[r²SCAN+rVV10] thorium osmium rhodium telluride (Th4OsRhTe2) (P2/m, monoclinic): Re ε_r at 633 nm wavelength = 6.9, imaginary part of the dielectric function at 633 nm = 14
[r²SCAN+rVV10] C7H9ClN4O (P-1, triclinic): computed band gap = 3.29 eV